According to vdW-DF-C09, Hg3Zn2Al (Cmmm) (remark: doubtful: it relaxed to a cell whose proportions differ from the given one's by over 8%) has a ΔE_f of -0.05 eV per atom.
According to DFT-r2SCAN, GaRhPdTi (I-4m2, #119) (remark: doubtful) has a phonon-limited basal-plane resistivity at 300 K of 61.10 uOhm cm, a phonon contribution to the c-axis resistivity at 300 K of 24.84 uOhm cm, a λ_ep of 0.160 and an electronic MFP λ_e (T = 300 K) of 11.32 nm.
According to DFT-PBEsol, PdRbO₆Br (P312, #149) has a static dielectric constant κ of 8.6.
At the AM05 level, Y₂C (yttrium hypocarbide) (P6₃/mmc, #194) (remark: doubtful: it includes the strain energy of another functional's geometry) shows a ΔE relative to R-3m of 36.72 meV atom⁻¹.